Simulation summary

formula; case; method; remark; mean radius R_1 of the first coordination shell of Zn [Å]; displacement of the Zn atom from its ideal lattice site [Å]; mean undoped-host bond length at the substitution site [Å]
AlAs (F-43m) with 6.25% of the Al atoms replaced by Zn (1.4×10²¹ cm⁻³); regular array of uncharged dopant atoms, r2SCAN-optimized cell of the undoped host, site point group -43m; DFT (r2SCAN); not checked against measurements; 2.454; 0.00; 2.459